Computed values

Within r2SCAN meta-GGA, BAs (F-43m, No. 216) (compressed along the [110] axis, cell otherwise free to relax) is found to have a true compressive stress at 0.8% compression of 2.60 GPa, a true compressive stress at 2% compression of 6.81 GPa, a true compressive stress at 4% compression of 14.4 GPa, a true compressive stress at 6% compression of 23.0 GPa, a true compressive stress at 8% compression of 32.5 GPa and a true compressive stress at 10% compression of 43.2 GPa.